Compound, Space group, Case, Functional, Remark, Result
Ar + Cs system (two neutral atoms in free space), -, "spin treatment: unrestricted, state: lowest found", scalar-relativistic Hartree-Fock, unlike r2SCAN's, number of spin-up minus spin-down electrons with the atoms 0.25 Å apart 3
(001)-cut slab of θ-Al2O3 (C2/m) with 6 cationic layers and vacuum on both sides, -, "indexed on a 11.8 × 2.9 × 5.6 Å cell, 2×1 cell, with 1 × (O added as a peroxide) on each face per 34 Å² cell", r2SCAN+rVV10, not checked against measurements, "mean cation–anion bond length in cation layer 1 (numbered from the surface, average of the two faces) 1.874 Å; mean cation–anion bond length in cation layer 2 (numbered from the surface, average of the two faces) 1.850 Å; mean cation–anion bond length in cation layer 3 (numbered from the surface, average of the two faces) 1.849 Å"
hafnium tritelluride, P2_1/m, "crystal structure from r2SCAN, cell edges b, a, c in order of increasing length", r2SCAN + spin-orbit coupling + Boltzmann transport with a constant relaxation time, "the same calculation in r2SCAN missed its lab check on Hall coefficients for a constant mean free path; without dispersion, so weakly bound layers or chains may lie too far apart; so anisotropic that a polycrystal's value can lie far from the mean; numerically unsure, as it hardly conducts in one direction", "ordinary Hall coefficient R0 in the weak-field limit at 295 K, averaged over directions (negative for electron-like carriers) 1.76 ×10⁻¹⁰ m³/C"
As1 Nb1 Ni1, Pnma, "crystal structure from r2SCAN, cell edges b, a, c in order of increasing length", DFT (PBEsol), -, ballistic conductance per unit area across the (111) plane 0.159 ×10¹⁵ S/m²
H-terminated Si(100)-(2×1) (one H per dimer atom), -, "B atom (in B2H5; bonded to 4 H and B) of the adsorbed product of the step Si-H* + B2H6 → Si-B2H5* + H2, at a coverage of 0.85/nm²", r2SCAN on r2SCAN+rVV10 geometries, the product may have lower forms, B Bader charge (ground state) 1.81 e
gas-phase reaction GeH3Et → GeH2 + C2H6, -, -, ωB97M-V//PBE0-D3(BJ), not checked against measurements, "reaction enthalpy at 298 K 124.5 kJ mol⁻¹; ΔrG (298 K, 1 bar) 84 kJ mol⁻¹; ΔrG (500 K, 1 bar) 56 kJ mol⁻¹; ΔrG (700 K, 1 bar) 29 kJ mol⁻¹"
ZrO2 (Pca2₁) doped with Ge at 9.38% of the cation sublattice, -, "mechanically free, single Zr29Ge3O64 SQS, monodomain, long axis as 1, polarization as 3, sign of P taken from the fluorite reference", r2SCAN+rVV10, "not checked against measurements; the polar phase is strongly distorted; uncertain, as one strain is very soft", d33 piezoelectric coefficient -4.2 pm/V; d31 piezoelectric coefficient -3.8 pm/V; d32 piezoelectric coefficient -4.3 pm/V; d15 piezoelectric coefficient -11.7 pm/V; d24 piezoelectric coefficient 25.1 pm/V
diffusion of the pair of substitutional S and a vacancy on Ni sites along the Σ5 (310)[001] symmetric tilt grain boundary in CsCl-type NiAl, -, -, r2SCAN meta-GGA, not checked against measurements; a lower path may exist, "Em along [001] 1.49 eV; Em along [1-30] 4.07 eV; minimum migration barrier over directions, relative to the bulk value -1.39 eV; migration barrier in the easiest direction minus the bulk's, plus the segregation energy -3.78 eV"
Ru at the coincidence interface of Cu(111) with Ru(0001), -, "one solute atom per 0.72 nm², matched at 13:12 surface cells, rotated by 16.1°, Ru strained by -2.7% and -2.7%", DFT (PBEsol), "the same calculation in r2SCAN missed its lab check; an idealized interface, with no sites tried inside the Ru; the conductor would break within itself first", "free-surface minus interface segregation energy per solute atom (Rice-Wang, negative = embrittling), with the solute on the Cu fracture surface 0.55 eV"
"aqueous conversion of [Bi(C2H5NO2)(OH)(H2O)3]²⁺ (distorted pentagonal pyramidal, singlet, ligand bound by 2 carboxyl O, protonated at amine N) to [Bi(C2H4NO2)(H2O)5]²⁺ (pentagonal bipyramidal, singlet, ligand bound by 1 amine N and 1 carboxyl O)", -, "balanced by liquid water; ligand, in any protonation state: glycinate", r2SCAN-D4/SMD//B3LYP-D4 with no outer waters, not checked against measurements, change in standard Gibbs free energy at 25 °C 13.7 kJ mol⁻¹
one Li atom on free-standing monolayer InSe with one Se vacancy in the upper face, -, at the transition state for passing through, r2SCAN+rVV10, -, deformation energy of the sheet 0.84 eV
the gas-phase dissociation NI → N + I, -, -, PBE0-D3(BJ)//ωB97X-D3(BJ), not checked against measurements, dissociation energy at 0 K 1.83 eV
the gas-phase dissociative ionization e⁻ + Rh(EtCp)(C2H4)2 → Rh(C2H4)2⁺ + EtCp + 2 e⁻, -, -, r2SCAN-D4//ωB97X-D3(BJ), not checked against measurements; a ground state's spin is unsure, thermodynamic energy threshold E_thr at 0 K 10.23 eV
gaseous GaEt2Cl, -, name: chlorodiethylgallium, binary-encounter-Bethe (BEB) theory on Hartree-Fock orbitals with an ωB97M-V threshold, not checked against measurements, electron-impact total ionization cross section (TICS) at 70 eV 17.1 Å²; electron-impact total ionization cross section (TICS) at 100 eV 16.7 Å²; electron-impact total ionization cross section (TICS) at 200 eV 13.2 Å²; electron-impact total ionization cross section (TICS) at 500 eV 7.88 Å²; electron-impact total ionization cross section (TICS) at 1000 eV 4.84 Å²
wurtzite GaN, P63mc, "Ga on N's site, charge +3, spin 1/2, about Cs symmetry, nucleus: N with 4 Ga at 1.89 to 1.97 Å, 4.21 Å from the atom with the most spin", r2SCAN on HSE06 geometries, this charge is never the stable one; in a test radical the isotropic part was over 25% off the all-electron value, a_iso(¹⁴N) 4.04 MHz; axial part b of the ¹⁴N hyperfine interaction (A∥ = a_iso + 2b) 0.80 MHz
HCOOH adsorbate on a bare m-WO3(001) slab, -, "molecular adsorption, coverage 0.92 nm⁻²", r2SCAN+rVV10, -, adsorption energy (negative if bound) -1.28 eV